AlBP₂ in C2/m by PBEsol → density of states within about 0.2 eV of the Fermi energy 0.258 states/eV per atom
vacancy-ordered double perovskite Cs2WCl6 in Fm-3m by r²SCAN → density of states within about 0.2 eV of the Fermi energy 1.409 states/eV per atom, G_Hill 6.25 GPa, isotropic Young's modulus in the Voigt–Reuss–Hill (VRH) scheme 16.06 GPa, stiffness matrix element C11 18.36 GPa, stiffness matrix element C12 9.46 GPa, stiffness matrix element C44 7.85 GPa
Hg3SeTe2 in P3m1, -2.4% uniaxial strain along [0001] by PBEsol → calculated band gap Eg 0.0 eV
Zr2Sb2TeSe in P21/m, at 3 GPa by HSEsol → calculated band gap Eg 0.0 eV